| crystal | space group | theory | result |
|---|---|---|---|
| Cu2Ge | No. 62 | r²SCAN | Im ε_inter at ħω = 3 eV 11; Im ε_inter at ħω = 5 eV 8.4 |
| TaCu5Zn4 | No. 123 | r²SCAN | CIELAB lightness 81; a* value 12; color parameter b* 21; chroma C* 24 |